Simulation summary

With PBEsol, we obtain for MgReH8 in C2/m, #12 a density of 4.28 g/cm³.

Calculations on Sr2CoMoO6 in R-3, #148 with r2SCAN+rVV10 yield a density of 5.84 g/cm³, an energy above competing phases of -25 meV/atom and a cohesive energy of 5.78 eV/atom.

Calculations on Na5Fe2O8 in Cmm2, #35 with r2SCAN+U yield a density of 2.82 g/cm³.

With r2SCAN, we obtain for TlAuF4 in P3_1, #144 a density of 7.11 g/cm³, an energy above competing phases of 64 meV/atom and a cohesive energy of 3.04 eV/atom.

With PBE, we obtain for Cs2MgSn2Sb4 in Ibam, #72 a density of 4.46 g/cm³, an energy above competing phases of 31 meV/atom and a cohesive energy of 2.51 eV/atom.

With r2SCAN+U, we obtain for manganese dioxide in P-3, #147 a density of 4.93 g/cm³. As measured, MnO2 (pyrolusite, P42/mnm) has a density of 5.026 g/cm³ (specific gravity).

With r2SCAN+rVV10, we obtain for CsPaS3 in P6_3/mmc, #194 a density of 4.96 g/cm³, an energy above competing phases of 12 meV/atom and a cohesive energy of 5.21 eV/atom.

Calculations on RbCuF4 in I4/mcm with r2SCAN yield a density of 3.66 g/cm³, an energy above competing phases of 37 meV/atom and a cohesive energy of 3.47 eV/atom.

With PBE, we obtain for Na2CdO2 in Pbcn, #60 a density of 4.13 g/cm³, an energy above competing phases of -6 meV/atom and a cohesive energy of 3.01 eV/atom.

With r2SCAN, we obtain for LaAgAu in Imm2, #44 a density of 10.15 g/cm³, a cohesive energy of 4.03 eV/atom and a states at Fermi level of 0.76 per eV per atom.

Calculations on NiVCl6 in P312, #149 with r2SCAN+U yield a density of 2.75 g/cm³ and an energy above competing phases of 20 meV/atom.

Calculations on Ti5Sb3Se in P63/mcm with PBEsol yield a density of 7.06 g/cm³ and a states at Fermi level of 0.85 per eV per atom.

With r2SCAN, we obtain for Yb2AlSi2 in Immm a density of 7.05 g/cm³, an energy above competing phases of 57 meV/atom, a cohesive energy of 3.99 eV/atom and a states at Fermi level of 1.02 per eV per atom.

Calculations on VMnBe4 in P-3m1, #164 with r2SCAN yield a density of 4.09 g/cm³, a cohesive energy of 4.14 eV/atom and a states at Fermi level of 0.03 per eV per atom.

With r2SCAN+U, we obtain for KNa2Ag2F5 in R3m a density of 4.62 g/cm³.

Calculations on MgBe4CN2 in R-3m, #166 with r2SCAN yield a density of 2.86 g/cm³, an energy above competing phases of 11 meV/atom and a cohesive energy of 5.12 eV/atom.